DFT results

Within r²SCAN+rVV10, a random alloy of Mn0.75Cd0.25Se (space group P6_3mc, no. 186) is found to have an average cadmium–selenium nearest-neighbour (NN) separation of 2.64 Å and an average manganese–selenium nearest-neighbour (NN) separation of 2.52 Å. The (101) surface of SrAgSF (space group P4/nmm) (ending in Sr over AgF, from the bulk band edges) was studied in DFT-r2SCAN, where its ionization potential equals 3.48 eV. Within r²SCAN with HSE06 band edges, a substitutional oxygen impurity at the phosphorus site in Ga4AsP3 (space group P-43m, no. 215) is found to have a zero-phonon line for electron capture in charge state 0 of 1.05 eV, an E_rel (e⁻ capture at q = 0) of 0.83 eV, an average phonon energy for electron capture in charge state 0 of 8 meV, a lower bound on the Huang–Rhys factor S for electron capture in charge state 0 of 105.9 and a classical nonradiative multiphonon (NMP) barrier for electron capture in charge state 0 of 0.01 eV. Within DFT-HSE06, a substitutional silicon impurity at the arsenic site in skutterudite IrAs3 is found to have a transition level ε(0/-) measured from the VBM of 0.00 eV and a transition level ε(0/-) measured down from the CBM of 0.75 eV. A substitutional fluorine impurity at the oxygen site in Bi(HSeO3)(SeO3) (space group Cc, no. 9) (4a site at (0.22, 0.33, 0.62)) was studied in DD-RSH-CAM (remark: further charges may be stable), where its transition level ε(+/-) measured from the VBM equals 3.58 eV and its transition level ε(+/-) measured down from the CBM equals 2.60 eV. A lanthanum-on-vanadium antisite in LaV3O9 (space group P2_1/m, no. 11) (reduced coordinates (0.74, 0.25, 0.35), position 2e) was studied in r²SCAN with HSE06 band edges, where its unpaired-spin count for q = 0 equals 0.00, its unpaired-spin count for q = -1 equals 1 and its unpaired-spin count for q = -2 equals 0.00. The (11-2) face of La2Ti2SiO9 (space group C2/m, no. 12) (O termination above O and 2 O) was studied in DFT-r2SCAN, where its O surface-atom displacement along the outward normal, referenced to the slab center equals -0.16 Å. The (0001) face of ZrNb3C4 (space group R-3m, no. 166) (a half layer of Nb termination above C, Nb, C and Zr) was studied in DFT-r2SCAN, where its surface energy γ equals 3.49 J m⁻². Within r²SCAN+rVV10 with HSE06 band edges, a substitutional oxygen impurity at the chlorine site in AlICl6 (space group P2_1, no. 4) (2a site at (0.19, 0.81, 0.95)) is found to have a transition level ε(0/-) measured from the VBM of 2.14 eV and a transition level ε(0/-) measured down from the CBM of 1.28 eV. Within DFT-r2SCAN, the (11-20) surface of Sr3CaRhO6 (space group R-3c) (ending in 2 Sr over 2 O) is found to have a calculated band gap at the surface of 0.12 eV. The (110) surface of SrB4O7 (space group Pmn21) (ending in SrO over O, from the bulk band edges) was studied in DFT-HSE06, where its electron affinity equals -1.79 eV. A neutral tin vacancy in Ruddlesden-Popper Ba2SnO4 (space group I4/mmm, no. 139) (Sn-rich chemical potentials) was studied in DFT-r2SCAN, where its energy of formation equals 9.98 eV.